DFT results

aluminium antimonide, O in an interstitial position by HSE06 (remark: a lower state may be missing; spin-orbit coupling matters here, and is left out; this method missed its lab check) -> (0/2-) thermodynamic transition level above the valence band edge 0.66 eV, (0/2-) thermodynamic transition level below the conduction band edge 1.10 eV
Y<sub>3</sub>ReB<sub>7</sub> (space group #63), r2SCAN cell and atomic positions, with b > c > a by PBEsol + Boltzmann transport with a constant mean free path (remark: the same calculation in r2SCAN missed its lab check; the mean Hall coefficient's sign depends on the scattering that is assumed) -> ordinary R<sub>H</sub> at 295 K (H ∥ a, low-field limit, negative if electron-like) -12.5 ×10⁻¹⁰ m³/C, ordinary Hall effect (OHE) coefficient in a weak b-axis magnetic field at 295 K (negative for electrons) 0.924 ×10⁻¹⁰ m³/C, ordinary Hall resistivity per unit field ρ<sub>H</sub>/B at 295 K for weak B along c (negative for electron-like conduction) 4.19 ×10⁻¹⁰ m³/C, directionally averaged low-field Hall coefficient R<sub>0</sub> at T = 295 K -2.45 ×10⁻¹⁰ m³/C
a-InGaZnO (In:Ga:Zn = 1:1:2), Ga atom (bonded to 4 O; 3.93 Å from the defect) at interstitial H (charge +1; as a hydroxyl; nearest metals In at 2.5 Å, Zn at 2.5 Å, Zn at 2.5 Å, Ga at 2.9 Å and In at 3.2 Å) by r2SCAN (remark: such values missed their lab check; a learned potential made the glass) -> ⁷¹Ga quadrupole coupling C_Q (eQV_zz/h) 12.8 MHz, quadrupole asymmetry parameter η 0.74
c-boron nitride, nitrogen–boron divacancy, charge +1, spin 1/2, about Cs symmetry, nucleus: N with 3 B at 1.47 to 1.50 Å, 2.74 Å from the atom with the most spin, mean of 2 alike by HSE06 -> ¹⁴N isotropic hyperfine coupling constant 12.8 MHz, axial part b of the ¹⁴N hyperfine interaction (A∥ = a<sub>iso</sub> + 2b) 5.23 MHz, e²Qq/h (¹⁴N) -2.21 MHz, η 0.06, spin density integrated over the atom's Voronoi cell 0.093 electrons, l = 0 projected spin population in the atom's PAW sphere 0.006 electrons
zinc blende Al0.67Sc0.33N with P on 8.33% of the anion sites, stress-free, Al<sub>32</sub>Sc<sub>16</sub>P<sub>4</sub>N<sub>44</sub> SQS supercell, one configuration by LDA (remark: not checked against measurements) -> energy relative to the wurtzite-type (B4) structure 105.8 meV per formula unit
gas-phase dissociative ionization e⁻ + AlMe3(AsH3) → AlMe3 + AsH3⁺ + 2 e⁻ by CCSD(T)//ωB97X-D3(BJ) (remark: not checked against measurements) -> thermodynamic threshold (T = 0 K) 10.00 eV
bare Co(0001), reaction Hf(NO3)4 → HfN4O12* (with its ring open), 0.84 nm² cell by r²SCAN+rVV10 (remark: this method missed its lab check on barriers; a lower path may exist) -> apparent activation energy relative to the separated reactants -2.63 eV
hcp-Re symmetric tilt GB, GB plane (10-12), tilt axis [1-210] by PBEsol (remark: not checked against measurements) -> work of separation 6.80 J/m²
amorphous SiOCN with 11% H (modelled as Si40O40N18C10H14), reaction Si-N + HF → Si-F + H-N of one molecule with one Si-N bond, at one 1.72 Å bond picked as typical, with the attacked Si bonded to 2 O and 2 N, and the leaving N to 3 Si at angles of 122° and 127° to the bond by r²SCAN on r²SCAN+rVV10 geometries (remark: not checked against measurements; the glass is a bond-switching model) -> pre-reactive complex energy relative to the separated reactants (free molecule and empty glass) -0.29 eV
a-InGaZnO (In:Ga:Zn = 4:2:3), Zn atom (bonded to 4 O; 2.32 Å from the defect) at interstitial H (charge -1; as a hydroxyl; nearest metals Zn at 2.3 Å, Ga at 2.5 Å, Zn at 2.6 Å, In at 2.8 Å and Zn at 2.9 Å) by HSE06 on r²SCAN geometries (remark: such values missed their lab check; a learned potential made the glass; it may ionize in a larger cell; metals trap two of the electrons, and in HSE06 such forms are almost never as stable as charge +1; includes a lasting rearrangement of the glass; the sign means little, as η is near 1) -> nuclear quadrupole coupling constant C_Q of ⁶⁷Zn 22.6 MHz
amorphous InGaZnO<sub>4</sub> (a-InGaZnO<sub>4</sub>), O atom (bonded to 2 In and 1 Ga; 3.84 Å from the defect) at an O vacancy (charge +2; the missing O was bonded to 3 In and 1 Zn; nearest metals Zn at 1.7 Å, In at 2.2 Å, In at 2.3 Å, Ga at 3.1 Å and Ga at 3.3 Å) by HSE06 on r²SCAN geometries (remark: such values missed their lab check; a learned potential made the glass; includes a lasting rearrangement of the glass) -> C_Q(¹⁷O) 4.65 MHz
gas-phase reaction cyclo[C(CH3)CH2CH2CH2CH] → cyclo[C(CH3)CHCH2CHCH] + H2 by transition-state theory on CCSD(T)//PBE0-D3(BJ) with Lindemann falloff (remark: the same calculation in ωB97M-V missed its lab check on main-group rates) -> log10 of the pressure-dependent rate constant in s⁻¹ at 300 °C and 100 Pa of N<sub>2</sub> -9.9
H/Si(111) at a coverage of one H on every top-layer Si atom, etch step (*Si)3Si• + CH3Cl(g) → (*Si)3SiCl + CH3(g) (the dangling bond taking Cl from CH3Cl), 1.15 nm² supercell by rev-vdW-DF2//r²SCAN+rVV10 (remark: not checked against measurements) -> initial-state adsorption energy E<sub>ad</sub> (negative for binding) -0.23 eV, energy of reaction for infinitely separated reactants and products -0.44 eV, reaction energy from separated reactants to adsorbed products -0.49 eV, energy required to desorb the volatile reaction product 0.05 eV
gas-phase ion-pair formation e⁻ + EtNH2 → NH2CH2CH2⁺ (rearranged) + H⁻ + e⁻, parent molecule: ethylamine by CCSD(T)//ωB97X-D3(BJ) (remark: not checked against measurements) -> thermodynamic threshold (T = 0 K) 8.84 eV
otherwise clean Si(001)-2×1, with its top layer of Ge, reaction C2H5* → H* + C2H4(g) (β-hydride elimination; the group's β H atom goes to a surface Ge atom that is two bonds from its site) at the two atoms of one dimer (Ge-C2H5 and Ge-H), 2.36 nm² cell by HSE06-D3(BJ)//r²SCAN+rVV10 (remark: not checked against measurements; a state with two lone dangling bonds may have a lower, spin-polarized form) -> reaction energy to the adsorbed products, before desorption 1.43 eV
slab model of the orthorhombic Pca21 HfO<sub>2</sub> (101) surface (free-standing, 8 cation layers), polarization axis c, -1.5% applied biaxial strain, 1 OH⁻ bound to the positively poled surface and as many H⁺ to the negatively poled one per 35 Å² cell by r²SCAN+rVV10 (remark: not checked against measurements; sensitive to the arrangement of H; the k-mesh can miss a band edge) -> electron affinity from the bulk CBM at the positive polar surface 1.44 eV, electron affinity (EA) based on the bulk conduction band edge, on the face with negative polarisation charge 1.32 eV
reaction [CH3][N]1[Si]2[N]([CH3])[C]12[CH3]* → cyclo[C(CH3)(NCH3)N(CH3)Si]* on Ir(111) by harmonic transition-state theory on rev-vdW-DF2 (remark: this method missed its lab check on barriers; only an estimate, as no saddle converged; further bonds break past the saddle) -> log10 k<sub>fwd</sub> (s⁻¹) at 200 °C -2.0, log10 k<sub>fwd</sub> (s⁻¹) at 300 °C 0.2, log10 k<sub>fwd</sub> (s⁻¹) at 400 °C 1.8, log10(k<sub>rev</sub>/s⁻¹) at 300 °C 7.9
AlHMe2 adsorbed on a free monolayer of MoS2, associative (non-dissociative) adsorption at 0.72 nm⁻² by r²SCAN+rVV10 -> minimum Al-S distance between adsorbate Al and surface S 2.63 Å, maximum change in Al–C bond length upon adsorption 0.012 Å, maximum change in Al–H bond length upon adsorption 0.010 Å
α-AlF<sub>3</sub>(01-12) with one extra AlF<sub>3</sub> formula unit, ligand transfer F* + SiCl4 → Cl* + SiFCl3, which hands Cl to the added Al atom (originally bonded to 5 F; already with 2 Cl in place of as many F), surface unit cell of 1.92 nm² by HSE06-D3(BJ)//r²SCAN+rVV10 (remark: r2SCAN+rVV10 missed its lab check on barriers; a higher saddle may lie on the way; the barrier may be largely the molecule's release from another site) -> intrinsic barrier from the adsorbed state 0.79 eV, E<sub>TS</sub> relative to the separated reactants 0.12 eV
helium–rubidium neutral-atom pair in isolation, lowest state found, head-on (180° c.m. scattering), c.m. energies by scalar-relativistic PBE0 (remark: not checked against measurements) -> apsis of the collision at 1000 eV 0.2452 Å, apsis of the collision at 3000 eV 0.1396 Å
Ta_i in amorphous WSi<sub>2</sub>, largest-void insertion with ionic relaxation, mean of the per-site values by RPBE on r²SCAN geometries (remark: the same calculation in r2SCAN missed its lab check; a learned potential made the glass; single hops understate the barrier to diffusion) -> migration barrier of the lowest-energy single hop, relative to its starting site 1.42 eV, transition-state solution energy for the easiest hop, relative to bulk tantalum 0.97 eV
clean ruthenium (0001) surface, reaction Hf(NO3)4 → HfN4O12* (with its ring open) at a full inhibitor layer of butanethiol (bound by BuSH → C4H9S* + ½ H2; 5.7 per nm²), 1.57 nm² surface unit cell by r²SCAN+rVV10 (remark: an unconfirmed saddle; the inhibitors move aside, over an unknown barrier) -> partial charge of the reacting O atom at the transition state from Bader analysis -0.87 e, partial charge of the reacting N atom at the transition state from Bader analysis 0.40 e
Pt (space group Fm-3m), interstitial F, most stable site, F next to 4 Pt, F taken from F2 gas by r²SCAN+rVV10 on rescaled r²SCAN geometries (remark: not checked against measurements; run without spin, though r2SCAN would give the crystal moments) -> heat of solution without zero-point correction 2.34 eV, ZPE-corrected solution energy (ZPE from r2SCAN) 2.37 eV
gaseous SeOCl2, name: dichlorooxoselenium by ωB97M-V//ωB97X-D3(BJ) -> Se 4p character of the excess-electron orbital in the relaxed anion 53 %, O 2p character of the excess-electron orbital in the relaxed anion 30 %, Cl 3p character of the excess-electron orbital in the relaxed anion 15 %, RMS radius of the excess-electron orbital in the relaxed anion 1.7 Å
the gas-phase dissociative electron attachment e⁻ + iPrCp → C5H4⁻ (SMILES [C]1C=CC=C1) + iPr, parent molecule: isopropylcyclopentadienyl radical by B2GP-PLYP-D3(BJ)//ωB97X-D3(BJ) (remark: not checked against measurements) -> thermodynamic threshold (T = 0 K) 2.54 eV
Hf<sub>3</sub>As<sub>2</sub> (space group #62), r2SCAN-optimized geometry with lattice parameters b < c < a by r²SCAN with spin–orbit coupling -> mean Fermi velocity v<sub>F</sub> 3.14 ×10⁵ m/s
clean copper (111) surface, reaction Hf(NO3)4 → HfN4O12* (with its ring open) at a full inhibitor layer of acetic acid (bound by AcOH → C2H3O2* + ½ H2; 6.7 per nm²), 1.48 nm² surface unit cell by rev-vdW-DF2//r²SCAN+rVV10 (remark: not checked against measurements; the inhibitors move aside, over an unknown barrier) -> reaction energy to the adsorbed products, relative to the separated reactants -0.65 eV
monoclinic gallium sesquioxide, S interstitial migration, path: the lowest for long-range travel along one line, charge +2 by PBEsol (remark: not checked against measurements) -> E<sub>m</sub> 0.93 eV
amorphous Ga-Zn-O with Ga:Zn = 1:1, O atom (bonded to 2 Ga and 1 Zn; 3.29 Å from the defect) at interstitial H (charge -1; as H on metal; nearest metals Zn at 1.7 Å, Zn at 1.9 Å, Zn at 2.3 Å, Zn at 2.8 Å and Zn at 3.0 Å) by LAK on r²SCAN geometries (remark: such values missed their lab check; a learned potential made the glass; usually not the lowest form at this charge; includes a lasting rearrangement of the glass) -> C_Q(¹⁷O) 3.97 MHz
the reaction CoCp(CO)2* + H* → Co(CO)2* + CpH* on Co/Si-terminated CoSi(100) by r²SCAN+rVV10//rev-vdW-DF2 (remark: this method puts whole depositions too far uphill; the slab's lower magnetic state isn't used) -> reaction energy with each species adsorbed separately -0.49 eV
Ge dangling bond (backed by two O and one Ge) with added F near the interface of GeO2 on Ge(001) (model 2), 1.2 Å into the a-GeO<sub>2</sub> from interface 1 by HSE06 (remark: one site in one model; the site was built around H, so may be tight; a lower structure may be missing; not checked against measurements) -> energy released on binding a free F atom, with the defect in charge state 0 both before and after 4.96 eV, binding energy referenced to a single F atom in vacuum (p-type limit with E<sub>F</sub> at the Ge VBM, positive for exothermic binding) 4.35 eV, fluorine binding energy referenced to the free atom for a Fermi level in the middle of the germanium band gap (positive when bound) 4.68 eV, binding energy relative to an isolated F atom with the Fermi level at the Ge conduction band minimum (positive = bound) 4.68 eV
a-InGaZnO (In:Ga:Zn = 2:3:1), In atom (bonded to 6 O at 2.07 to 2.53 Å), sample 1, generated by quenching, no defect introduced by HSE06 on r²SCAN geometries (remark: such values missed their lab check, which had only other elements; a learned potential made the glass) -> ¹¹⁵In C_Q -193 MHz